Computed values

At the r2SCAN-D4//ωB97X-D3(BJ) level, the CHF₂⁺ + O + 2e⁻ channel in electron ionization of gaseous CHF₂O (parent molecule: difluoromethoxy radical) (remark: not checked against measurements) shows a 0 K thermochemical threshold energy of 13.13 eV.